DFT results

Task: estimate the PET-MAD-S 1.6+D3(BJ) (machine-learned potential) result for tetragonal HfO2 (under biaxial strain of +2.4% in the (100) plane).
Answer: energy relative to the unstrained cell 11.95 meV/atom and mean in-plane stress, positive in tension 6.698 GPa